Simulation summary

Ba4Ge2O (space group P21/m), Pb substituting for Ge (PbGe) (site 1 of 2), 1-in-8 replacement
functional: HSE06
substitution energy E_sub: -0.21 eV

Ga7P4Sb3 (space group Cm), Si substituting for Sb (site 1 of 3), 1 in 9
functional: MACE-MPA-0 (machine-learned potential)
substitution energy E_sub: 0.20 eV

Hf2Ti2GeSi7 (space group C2), As substituting for Ge, 1 in 4
functional: PBEsol
substitution energy E_sub: -0.36 eV

Rb2ZnP2Se6 (space group P-1), Cl substituting for Se (ClSe) (site 5 of 6), 1-in-24 replacement
functional: LDA
remark: doubtful: it includes the strain energy of another functional's geometry
substitution energy E_sub: -0.30 eV

TaNb7N4 (space group P3m1), B substituting for N (BN) (site 2 of 4), 1-in-16 replacement
functional: PBEsol
remark: doubtful
substitution energy E_sub: 1.26 eV

SrCaGaSi (space group Amm2), Ta substituting for Ca (TaCa), 1-in-7 replacement
functional: LDA
remark: doubtful: it includes the strain energy of another functional's geometry
substitution energy E_sub: 2.91 eV

arsenopyrite-type iridium dinitride, Ru substituting for Ir (RuIr), 1-in-12 replacement
functional: r2SCAN+rVV10
remark: doubtful: it includes the strain energy of another functional's geometry
substitution energy E_sub: 0.04 eV

InGa2P2Sb (space group Imm2), Se substituting for P (next to 4 Ga), 1 in 10
functional: r2SCAN+rVV10+SOC
remark: doubtful: it includes the strain energy of another functional's geometry
substitution energy E_sub: 0.39 eV